DFT results

Task: estimate the PBEsol result for MgCd₂WO₆ (R3) (remark: doubtful).
Answer: average distance from the Cd site to its first coordination shell 2.286 Å